DFT results

When Pb substituting for In in Sc3InN4 (space group P4/mmm) (1 in 4) is calculated with vdW-DF-cx (remark: doubtful: it includes the strain energy of another functional's geometry), the substitution energy E<sub>sub</sub> is 2.35 eV. We ran DFT (PBEsol) on S substituting for N (site 2 of 2) in YSc2N3 (space group C2/m) (1 in 15) (remark: doubtful) and found that its substitution energy E<sub>sub</sub> is 0.38 eV. When Au incorporated on the Pb sublattice (AuPb) in PbMgSSe (space group R3m, No. 160) (1/7 substitution) is calculated with DFT (PBEsol), the substitution energy E<sub>sub</sub> is 1.92 eV. When Pb incorporated on the Sb sublattice (PbSb) in gold diantimonide (space group Pa-3, No. 205) (1/16 substitution) is calculated with DFT (PBEsol) (remark: doubtful: it includes the strain energy of another functional's geometry), the substitution energy E<sub>sub</sub> is 0.13 eV.